{"formula": "low-density a-InGaZnO4 model with ρ = 5.53 g·cm⁻³", "case": "O atom (bonded to 3 In; 3.71 Å from the defect) at an O vacancy (charge +2; the missing O was bonded to 2 In and 1 Zn; nearest metals Zn at 2.8 Å, In at 2.9 Å, Zn at 3.2 Å, In at 3.3 Å and Ga at 3.6 Å)", "xc": "LAK on r2SCAN geometries", "remark": "such values missed their lab check; a learned potential made the glass", "¹⁷O NMR quadrupolar coupling parameter C_Q [MHz]": 4.02}